Calculated properties

PBE run on NbVO5 (P1) finished: lattice constant a = 3.726 Å, lattice constant b = 4.099 Å, lattice constant c = 6.462 Å
PBE+D3(BJ) run on ordered Bi2S1.5Te1.5 (Cm), 2D sheet, 2 layers thick (remark: doubtful) finished: electron affinity = 4.30 eV
PET-OMAD-S+D3(BJ) (machine-learned potential) run on ordered Al0.25In0.5Ga0.25Te0.25Se0.75 (Cm) finished: energy of formation = -0.41 eV/atom
LDA run on NaAg2SbS4 (I-42m) finished: mean electron mass = 0.13 m_e
PBEsol run on Ti2V2CN (C2/m), (100) surface, 3.4 Å thick layer finished: surface energy = 2.70 J/m2
PBEsol run on Mg3La (Fm-3m), (110) surface, 10.5 Å thick layer finished: mean distance to the nearest neighbour = 3.205 Å, distance between the film's outermost nuclei = 8.482 Å, shortest distance between two atoms = 3.173 Å
WC run on TiNi5 (F-43m), neutral vacancy on the nickel sublattice (6-fold site), 24 atoms per supercell (remark: doubtful) finished: density of states within about 0.4 eV of the Fermi level = 1.157 states/eV per atom
r2SCAN run on ordered Zr0.5Ti0.5Si (P2_1/m) finished: density of states within about 0.4 eV of the Fermi level = 0.349 states/eV per atom